Simulation summary

Calculations on Cr₂SiOSe₄ [P2₁] with r2SCAN+rVV10 (remark: the magnetic order is undecided) yield a net spin moment of 0.8 μ_B/atom.
With r2SCAN+rVV10, we obtain for NbTeF₂ [P2₁/m] a formation enthalpy of -2.2 eV atom⁻¹.
Calculations on MnGa [Pmma] with DFT-r2SCAN yield a density of 7.26 g/cm³, an E_coh per atom of 3.21 eV atom⁻¹ and a N(EF) of 0.468 per eV per atom.
With r2SCAN+rVV10, we obtain for AlZr₂Se₆ [P1] an atomic volume of 26 Å^3/atom.